Simulation summary

At the r2SCAN meta-GGA level, tetragonal AlCuMg30O32 [No. 123] shows a net spin moment of 0.00 Bohr magnetons per atom. At the r2SCAN+D4 level, trigonal I2La2P [No. 164] shows a density of 5.21 g/cc, an energy relative to the most stable decomposition products of -56 meV atom⁻¹ and an electronic DOS g(E_F) of 0.36 per eV per atom. At the r2SCAN+U level, the (001) orthorhombic CoLi2O10Si4 surface [No. 19] shows an anion-site hydrogen adsorption energy ΔE_ads of -0.08 eV. According to r2SCAN meta-GGA, orthorhombic In3Nd2Rh4 [No. 64] (remark: 4f moments left out) has a net spin moment of 0.00 Bohr magnetons per atom. At the r2SCAN meta-GGA level, hexagonal BCNa [No. 194] shows a net spin moment of 0.00 Bohr magnetons per atom. According to r2SCAN meta-GGA, monoclinic Cs8F48H8Hg7Tc [No. 8] has a cell volume per atom of 16.5 Å³/atom. According to r2SCAN+rVV10, monoclinic Ag2CdSSe3Si [No. 7] has a theoretical smallest direct gap of 1.47 eV. At the DFT (PBEsol) level, cubic MoRuV2 [No. 225] shows a surface energy weighted by Wulff facet area fractions of 3.236 J/m^2, a relative area of the most exposed facet family in the Wulff construction of 47 %, a flatness of the crystal's equilibrium form of 1, an elongation of the Wulff polyhedron of 1, a sphericity of the equilibrium crystal shape of 0.97 and a 5 nm particle formation energy of 0.076 eV/atom. At the r2SCAN meta-GGA level, interstitial Al in Zr4N5 [C2/m] (remark: with one Zr atom pushed out of its site) shows a single-Al insertion potential of 0.16 V and a relaxation volume Ω_rel of an interstitial aluminum atom of -5.3 Å³. According to DFT-LDA, AgZn2InS4 [I-42m] has an E_b (hydrogenic donor) of 18.0 meV, a donor Bohr radius of 39.8 Å and a static relative permittivity ε_r screening a point charge of 10.0. According to r2SCAN+rVV10, the (100) tetragonal LiSe5Sn4 surface [No. 87] has a workfunction of 4.54 eV. At the r2SCAN meta-GGA level, monoclinic K3N3Re [No. 14] shows a cell volume per atom of 19.6 Å³/atom. At the r2SCAN meta-GGA level, the (001) tetragonal MoNb4SiSn2 surface [No. 140] shows a workfunction of 4.07 eV. At the the study of doping limits (r2SCAN, against HSE06's band edges) level, tetragonal BeTe4Zn3 [No. 121] shows a p-type pinning energy relative to the VBM of -0.64 eV, an n-type dopability limit below the conduction-band minimum (CBM) of 0.94 eV and a larger of the doping-limit offsets E_C − E_lim(n) and E_lim(p) − E_V of 0.94 eV. According to r2SCAN+U+rVV10, orthorhombic Cl4MnZn [No. 63] has a density of 3.21 g/cc and an energy relative to the most stable decomposition products of 25 meV atom⁻¹. At the r2SCAN meta-GGA level, the (211) orthorhombic HfVW surface [No. 74] shows a workfunction of 3.90 eV. According to r2SCAN+rVV10, orthorhombic Ca2Ga3Ge [No. 25] has a bulk modulus of 57 GPa. At the r2SCAN meta-GGA level, a neutral oxygen vacancy in tetragonal Ge2O7Y2 (O-rich regime) shows an E_form of 3.81 eV. According to HSE06+D3, tetragonal As4Ga2HgSn [No. 121] has a formation energy per atom of -0.20 eV/atom. At the r2SCAN meta-GGA level, the (10-11) hexagonal Cu2Hf surface [No. 191] shows a γ_surf of 1.81 J/m^2. At the the study of a defect (r2SCAN, against HSE06's band edges) level, an oxygen antisite on the titanium site in tetragonal O12Pb4TiZr3 [No. 107] shows an energy of formation of the defect with the Fermi energy at the gap centre, in the growth limit that favours it of 3.27 eV. According to r2SCAN meta-GGA, orthorhombic Fe5GaPt6 [No. 71] has a bulk modulus of 213 GPa. At the RPBE level, the (0001) rhombohedral Ge4Ni6Sc surface [No. 166] shows an E_ads(O) from RPBE of 0.23 eV, a DFT-RPBE CO adsorption energy of -0.78 eV and a RPBE adsorption energy of O relative to that of CO of 1.00 eV. At the r2SCAN meta-GGA level, SrCr10O15 [Cmce] shows a highest magnetic moment on any atom of 2.65 μ_B, a spontaneous magnetization of 0.00 T, an absolute value of the spin polarization at E_F of 0.00 % and a FM stabilisation energy against the most favourable competing order of -85 meV per magnetic atom.